{"compound": "C4H9N", "space_group": "P21/c", "system": "+2.25% shear strain between [100] and [010]", "method": "r2SCAN+rVV10", "energy difference ΔE with respect to the unstrained lattice [meV atom⁻¹]": 0.119, "shear stress [GPa]": 0.160}
{"compound": "orthorhombic tridymite (silicon dioxide)", "space_group": "C222₁", "system": "+2.4% (010) biaxial strain, out-of-plane dimension fixed", "method": "PBEsol", "energy difference ΔE with respect to the unstrained lattice [meV atom⁻¹]": 1.534, "⟨σ∥⟩ (tension positive) [GPa]": 0.804}
{"compound": "rhombohedral ScSiSe₃", "space_group": "R-3", "system": "biaxially strained by +4.5% in the (0001) plane", "method": "rev-vdW-DF2", "energy difference ΔE with respect to the unstrained lattice [meV atom⁻¹]": 32.49, "⟨σ∥⟩ (tension positive) [GPa]": 4.596}
{"compound": "monoclinic W₂Mo₂NbCrC₆", "space_group": "Cm", "system": "biaxially strained by -2.4% in the (001) plane", "method": "PET-OMAD-S (machine-learned potential)", "energy difference ΔE with respect to the unstrained lattice [meV atom⁻¹]": 27.60, "⟨σ∥⟩ (tension positive) [GPa]": -18.49}
{"compound": "zircon lutetium orthovanadate", "system": "uniaxially strained by +1% along [110], zero transverse strain", "method": "PBEsol", "energy difference ΔE with respect to the unstrained lattice [meV atom⁻¹]": 0.525, "uniaxial stress (tension positive) [GPa]": 1.792}
{"compound": "hexagonal tin ditelluride (SnTe₂)", "space_group": "P6₃mc", "system": "biaxially strained by -3% in the (0001) plane", "method": "r2SCAN+rVV10", "remark": "doubtful", "energy difference ΔE with respect to the unstrained lattice [meV atom⁻¹]": 11.55}
{"compound": "cubic CsRbNaYCl₆", "space_group": "F-43m", "system": "-2.4% (001) biaxial strain, out-of-plane dimension fixed", "method": "PBEsol", "energy difference ΔE with respect to the unstrained lattice [meV atom⁻¹]": 7.173, "⟨σ∥⟩ (tension positive) [GPa]": -1.572}
{"compound": "tetragonal Mn-Ag-Al compound Mn₂AgAl₃", "space_group": "P4/mmm", "system": "-4.5% [001] uniaxial strain", "method": "WC", "energy difference ΔE with respect to the unstrained lattice [meV atom⁻¹]": 4.458, "uniaxial stress (tension positive) [GPa]": -1.808}
{"compound": "trigonal cadmium zinc oxide (CdZn₂O₃)", "space_group": "P3m1", "system": "biaxially strained by +1.5% in the (10-10) plane", "method": "r2SCAN", "energy difference ΔE with respect to the unstrained lattice [meV atom⁻¹]": 3.004, "⟨σ∥⟩ (tension positive) [GPa]": 2.501}
{"compound": "Ag3PS4", "space_group": "Pmn21", "system": "-2.4% uniaxial strain along [010]", "method": "PBEsol", "energy difference ΔE with respect to the unstrained lattice [meV atom⁻¹]": 1.264, "uniaxial stress (tension positive) [GPa]": -0.820}
{"compound": "Co5Pd", "space_group": "P4/mmm", "system": "+1.5% biaxial strain in the (110) plane", "method": "SevenNet-l3i5 (machine-learned potential)", "energy difference ΔE with respect to the unstrained lattice [meV atom⁻¹]": 2.765, "⟨σ∥⟩ (tension positive) [GPa]": 2.451}
{"compound": "Sb₂SeS₂", "system": "sheet, biaxial strain ε∥ = -1.5%", "method": "MACE-MPA-0 (machine-learned potential)", "energy difference ΔE with respect to the unstrained lattice [meV atom⁻¹]": 1.758, "avg. in-plane σ2D (tension > 0) [N/m]": -0.444}
{"compound": "tetragonal Mn-Pd compound MnPd", "space_group": "P4/mmm", "system": "biaxially strained by +1% in the (001) plane", "method": "SevenNet-0 (machine-learned potential)", "remark": "not the ground state; doubtful: it relaxed to a cell whose proportions differ from the given one's by over 8%", "energy difference ΔE with respect to the unstrained lattice [meV atom⁻¹]": 0.015, "⟨σ∥⟩ (tension positive) [GPa]": 0.002}
{"compound": "Cr6InSi", "space_group": "Pm-3", "system": "+2% biaxial strain in the (001) plane, other dimensions held", "method": "PET-OMat-S (machine-learned potential)", "energy difference ΔE with respect to the unstrained lattice [meV atom⁻¹]": 12.36, "⟨σ∥⟩ (tension positive) [GPa]": 7.289}
{"compound": "orthorhombic CdHgSeTe", "space_group": "Pmm2", "system": "+3% (010) biaxial strain, out-of-plane dimension fixed", "method": "PBEsol", "energy difference ΔE with respect to the unstrained lattice [meV atom⁻¹]": 16.21, "⟨σ∥⟩ (tension positive) [GPa]": 2.685}
{"compound": "SnGeSe2", "space_group": "C2/m", "system": "+2% uniaxial strain along [0001]", "method": "TM", "energy difference ΔE with respect to the unstrained lattice [meV atom⁻¹]": 1.716, "uniaxial stress (tension positive) [GPa]": 1.115}
{"compound": "cubic gallium(III) nitride", "system": "-2.4% [110] uniaxial strain", "method": "GFN1-xTB (tight binding)", "energy difference ΔE with respect to the unstrained lattice [meV atom⁻¹]": 3.435, "uniaxial stress (tension positive) [GPa]": -3.555}
{"compound": "orthorhombic La₄Sc₄Ge₄CN", "space_group": "Cmmm", "system": "+0.8% [100] uniaxial strain", "method": "PET-OMat-S (machine-learned potential)", "energy difference ΔE with respect to the unstrained lattice [meV atom⁻¹]": 0.758, "uniaxial stress (tension positive) [GPa]": 1.327}
{"compound": "tetragonal lithium strontium gold oxide (LiSr₂AuO₄)", "space_group": "P4/mmm", "system": "+2% (001) biaxial strain, out-of-plane dimension fixed", "method": "SevenNet-0 (machine-learned potential)", "energy difference ΔE with respect to the unstrained lattice [meV atom⁻¹]": 9.261, "⟨σ∥⟩ (tension positive) [GPa]": 4.989}
{"compound": "Pb4MnSe2Te3", "space_group": "I4mm", "system": "-2.4% biaxial strain in the (001) plane", "method": "MACE-MPA-0 (machine-learned potential)", "remark": "not the ground state", "energy difference ΔE with respect to the unstrained lattice [meV atom⁻¹]": 11.13, "⟨σ∥⟩ (tension positive) [GPa]": -2.187}
{"compound": "hexagonal Ag-Sn compound Ag₃Sn", "space_group": "P6₃/mmc", "system": "biaxially strained by +0.8% in the (10-10) plane", "method": "r2SCAN", "energy difference ΔE with respect to the unstrained lattice [meV atom⁻¹]": 0.709, "⟨σ∥⟩ (tension positive) [GPa]": 0.760}
{"compound": "ScInAl2N4", "space_group": "P3m1", "system": "-1% uniaxial strain along [0001]", "method": "PET-OMat-S (machine-learned potential)", "energy difference ΔE with respect to the unstrained lattice [meV atom⁻¹]": 0.919, "uniaxial stress (tension positive) [GPa]": -2.155}
{"compound": "orthorhombic GeSi₆C", "space_group": "Amm2", "system": "+0.75% [001] uniaxial strain", "method": "PET-MAD-S 1.6 (machine-learned potential)", "energy difference ΔE with respect to the unstrained lattice [meV atom⁻¹]": 0.416, "uniaxial stress (tension positive) [GPa]": 0.991}
{"compound": "tetragonal rubidium gallium hafnium oxide (RbGaHf₂O₆)", "space_group": "P4/mmm", "system": "biaxially strained by +4.5% in the (110) plane", "method": "MACE-MPA-0+D3(BJ) (machine-learned potential)", "energy difference ΔE with respect to the unstrained lattice [meV atom⁻¹]": 47.76, "⟨σ∥⟩ (tension positive) [GPa]": 10.62}
{"compound": "monoclinic La₆SbBi₅", "space_group": "C2/m", "system": "+0.75% [100] uniaxial strain", "method": "MACE-MPA-0 (machine-learned potential)", "energy difference ΔE with respect to the unstrained lattice [meV atom⁻¹]": 0.438, "uniaxial stress (tension positive) [GPa]": 0.507}
{"compound": "orthorhombic Hf-Fe-Cu compound Hf₄FeCu₃", "space_group": "Pmmm", "system": "biaxially strained by +0.8% in the (001) plane", "method": "PET-OMat-S (machine-learned potential)", "energy difference ΔE with respect to the unstrained lattice [meV atom⁻¹]": 1.306, "⟨σ∥⟩ (tension positive) [GPa]": 1.562}
{"compound": "L21 NbCo₂Al", "system": "-1% [001] uniaxial strain", "method": "PET-OMat-S (machine-learned potential)", "energy difference ΔE with respect to the unstrained lattice [meV atom⁻¹]": 0.946, "uniaxial stress (tension positive) [GPa]": -2.316}
{"compound": "hexagonal soda ash (Na₂CO₃)", "space_group": "P6₃/mmc", "system": "biaxially strained by -1.5% in the (0001) plane", "method": "BEEF-vdW", "energy difference ΔE with respect to the unstrained lattice [meV atom⁻¹]": 2.700, "⟨σ∥⟩ (tension positive) [GPa]": -2.094}
{"compound": "trigonal Zn₂Hg₂SSe₃", "space_group": "P3m1", "system": "biaxially strained by +0.8% in the (0001) plane", "method": "GAM", "energy difference ΔE with respect to the unstrained lattice [meV atom⁻¹]": 0.682, "⟨σ∥⟩ (tension positive) [GPa]": 0.616}
{"compound": "tetragonal Hf-Fe-Pd compound HfFePd₆", "space_group": "P4/mmm", "system": "biaxially strained by -0.8% in the (001) plane", "method": "PBEsol", "energy difference ΔE with respect to the unstrained lattice [meV atom⁻¹]": 1.483, "⟨σ∥⟩ (tension positive) [GPa]": -2.060}
{"compound": "ScOI", "space_group": "C2/m", "system": "-3% biaxial strain in the (100) plane", "method": "HSE06+D3", "remark": "doubtful: two programs disagree under rVV10", "energy difference ΔE with respect to the unstrained lattice [meV atom⁻¹]": 21.85}
{"compound": "InGa2", "space_group": "I4/mmm", "system": "+3% biaxial strain in the (001) plane, other dimensions held", "method": "PBEsol", "remark": "doubtful: the k-mesh, or the interpolation on it, may be too coarse", "energy difference ΔE with respect to the unstrained lattice [meV atom⁻¹]": 13.03, "⟨σ∥⟩ (tension positive) [GPa]": 2.954}